Simulation summary

DFT (PBEsol) gives the band of the rock of SiH3 bonded to Si (2 modes per cell) at the reacting site after the step SiH4(g) → SiH3* + H* (at two neighbouring top atoms (bare Si and bare Si)) on Si(111) surface with all other sites capped by H (simulation cell of 1.2 nm²) (remark: the product may have lower forms) a harmonic wavenumber (intensity-weighted mean) of 488 cm-1.